Calculated properties

CrV3P4 (space group Pm), constrained to the CrMn3P4 lattice by PBEsol+DMFT -> largest long-lived d-shell local moment in the paramagnetic state 0.218 Bohr magnetons, maximum short-time (τ = 0) d-shell moment 1.873 Bohr magnetons, m*/m_band 1.238
Zn2CdO3 (space group Cmc21) by r2SCAN meta-GGA -> direction-averaged hole mass mh (harmonic mean) 0.389 mₑ
La3TiAl2O9 (space group P-3m1), +3% isotropic strain within the (11-20) plane by DFT (PBEsol) -> calculated Eg 0.00 eV
Mg3CrO6 (space group R3) by r2SCAN meta-GGA -> theoretical density 3.698 g cm⁻³, average nearest-neighbor distance 1.879 angstrom, unit cell dimension a 5.062 angstrom, unit cell dimension c 13.41 angstrom, ⟨d⟩ from the Cr site to its 6 NNs 1.856 angstrom